HSE06+BSE run on double perovskite strontium aluminum tantalate (Fm-3m, #225), 2 GPa finished: binding energy of the lowest zero-momentum exciton = 0.723 eV, refractive index at λ = 589 nm from the Bethe–Salpeter equation = 2.121
DFT (r2SCAN) run on MgLaPd2Al (I-4m2) finished: formation energy = -0.76 eV per atom